DFT results

r2SCAN meta-GGA predicts that InGaCuO4 (Cm) (remark: doubtful: a label or description may not fit the structure that was computed) has a cell parameter a of 5.890 Å, a unit-cell edge length b of 3.400 Å and a cell parameter along the c axis of 8.348 Å.

SOGGA gives the (001) surface of Zr2In (C2/m) (6.9 Å film) a density of electronic states g(E) within roughly 0.2 eV on either side of the Fermi level of 1.116 states/eV per atom.

DFT (PBEsol) gives Co2Pt6Ni (Fmmm) a lowest zone-centre optic mode frequency (negative when imaginary) of 95.33 cm-1.

HSE06 hybrid DFT gives the (001) face of orthorhombic KCN (Pmmn) (15.8 Å film) an ionization energy of 7.4 eV.

HSE06 hybrid DFT predicts that indium substituting for copper (In_{Cu}) in CuCNS (P6_3mc) (1 in 18) has a ΔE_sub of 1.0 eV.

r2SCAN meta-GGA predicts that the (100) face of MgLaSn (P4/nmm) (13.8 Å film) has a surface energy per unit area of 1.0 J/m2.

r2SCAN meta-GGA predicts that cobalt substituting for platinum (Co_{Pt}) in PtIn2 (Fm-3m) (1 in 8) has a ΔE_sub of 2.2 eV.

r2SCAN meta-GGA predicts that a neutral bromine vacancy (V_{Br}) in RbO4Br (Pnma) (48-atom cell, from the pure elements) (remark: doubtful: the cell isn't fully relaxed) has a formation energy E_f of 0.3 eV.